Computed values

r²SCAN predicts that GdClF2 in Cmcm has a cell volume per atom of 16 Å3/atom.